{"formula": "(110)-oriented Ni16Zr6Ge7 surface", "sg": "Fm-3m", "xc": "RPBE", "remark": "on the Zr2Ni8Ge3 side of (110), next to Ni and Zr", "barrier to splitting adsorbed CO2 in RPBE [eV]": 0.12}
{"formula": "(001)-oriented Ga16Co3Y4 surface", "sg": "P4/mmm", "xc": "RPBE", "remark": "on the YGa side of (001), next to Ga and Y", "barrier to splitting adsorbed CO2 in RPBE [eV]": 1.12, "barrier to splitting gaseous CO2 in RPBE [eV]": 0.332, "energy of CO2's fragments side by side in RPBE [eV]": -0.70, "transition-state energy for splitting CO2 in RPBE [eV]": 0.33}
{"formula": "(112)-oriented CuZrGe2 surface", "sg": "P4/nmm", "xc": "RPBE", "remark": "on (112), C next to Cu, O to Zr", "barrier to splitting adsorbed CO2 in RPBE [eV]": 0.43, "barrier to splitting gaseous CO2 in RPBE [eV]": 0.284, "transition-state energy for splitting CO2 in RPBE [eV]": 0.28}
{"formula": "TaZnAl", "sg": "Amm2", "case": "(100) surface", "xc": "RPBE", "remark": "on the Ta side of (100), C next to Ta, O to Al and Ta", "barrier to splitting adsorbed CO2 in RPBE [eV]": 0.15, "energy of CO2's fragments side by side in RPBE [eV]": -1.80}
{"formula": "(10-14)-oriented ZnCeGe surface", "sg": "P63/mmc", "xc": "RPBE", "remark": "on (10−14), C next to Zn, O to Ce", "barrier to splitting adsorbed CO2 in RPBE [eV]": 0.66}
{"formula": "(130)-oriented CuYBaSe3 surface", "sg": "Cmcm", "xc": "RPBE", "remark": "on (130), C next to Cu, O to Ba and Se", "barrier to splitting adsorbed CO2 in RPBE [eV]": 2.76, "energy of CO2's fragments side by side in RPBE [eV]": 2.23, "transition-state energy for splitting CO2 in RPBE [eV]": 2.60}
{"formula": "(001)-oriented AlLa2Ge surface", "sg": "Amm2", "xc": "RPBE", "remark": "on the first side of (001), C next to Al and La, O to La", "barrier to splitting adsorbed CO2 in RPBE [eV]": 0.52, "transition-state energy for splitting CO2 in RPBE [eV]": -1.25}
{"formula": "(111)-oriented Ba3Ge5 surface", "sg": "Cmcm", "xc": "RPBE", "remark": "on (111), next to Ba", "barrier to splitting adsorbed CO2 in RPBE [eV]": 1.01, "energy of CO2's fragments side by side in RPBE [eV]": -0.28, "transition-state energy for splitting CO2 in RPBE [eV]": -0.23}
{"formula": "(001)-oriented Rh3Tm2Ge5 surface", "sg": "C2/c", "xc": "RPBE", "remark": "on (001), C next to Rh and Tm, O to Ge and Tm", "barrier to splitting adsorbed CO2 in RPBE [eV]": 0.99, "barrier to splitting gaseous CO2 in RPBE [eV]": 0.663, "transition-state energy for splitting CO2 in RPBE [eV]": 0.66}